DFT results

compound; symmetry; theory; maximum spin moment within an atomic sphere [μB]
Rb3CeBi2Te6; C2/m; r²SCAN+rVV10; 1.05
monoclinic Cs3Y2PaSe6; C2/m, monoclinic; r²SCAN+rVV10; 1.18
Gd6MnSi2S14; P3; r2SCAN; 6.97
AuCrS2; R3m; r2SCAN; 2.74
Rb2Cu2PuS4; C2/m; r2SCAN; 4.21